First-principles data

Q: What does PBEsol give for Na2TaNbO6 (space group R3, no. 146)?
A: The a is 5.492 Å, the c is 13.65 Å, the mass density is 5.808 g/cm^3 and the ⟨dNN⟩ is 2.020 Å.

Task: estimate the LDA result for AuInBr4 (space group C2/m, no. 12).
Answer: average electron effective mass 0.30 m_e